Simulation summary

With HSE06-D3(BJ), we obtain for the band of the Al-F stretch of F bonded to Al (one mode per cell) at the reacting site after the step MoF6 → MoF5* + F* on bare α-Al2O3(0001) (1.4 nm² cell) (remark: the product may have lower forms) an average length of the bonds undergoing the stretching vibration of 1.663 angstrom.

Calculations on wurtzite ZnO with 25% Cd on the cation sublattice ((0001) film, biaxial strain ε = 0%, one Zn36Cd12O48 quasirandom cell, no domain walls) with DFT (r2SCAN) (remark: not checked against measurements) yield a piezoelectric stress coefficient e33 of 1.39 C/m², a piezoelectric stress coefficient e31 of -0.65 C/m², a piezoelectric stress coefficient e15 of -0.51 C/m² and an effective piezoelectric stress coefficient e31,f of a clamped film of -1.46 C/m².